| compound | case | functional | remark | result |
|---|---|---|---|---|
| bare (110) face of NiAl | reaction Hf(MeCp)2Me(OMe) → Hf(MeCp)2(OMe)* + Me* (Hf(MeCp)2Me(OMe) = methoxo(methyl)bis(methylcyclopentadienyl)hafnium), 0.92 nm² supercell | r2SCAN+rVV10 | - | Hf–C separation at the saddle point for the bond that breaks 3.18 angstrom; lower bound on the imaginary frequency along the reaction coordinate at the transition state 79 1/cm |
| bare TiC(100) | reaction HfCp(NMe2)3 → Hf(NMe2)3* + C5H5* (HfCp(NMe2)3 = (cyclopentadienyl)tris(dimethylamido)hafnium), 1.21 nm² cell | r2SCAN+rVV10 | a structure isn't fully relaxed; the saddle covers only part of the step | smallest of the 5 scissile hafnium–carbon bond distances at the transition state 2.89 angstrom; longest hafnium–carbon distance in the transition state among the 5 such bonds broken in the reaction 4.70 angstrom; lower bound on the imaginary frequency along the reaction coordinate at the transition state 34 1/cm |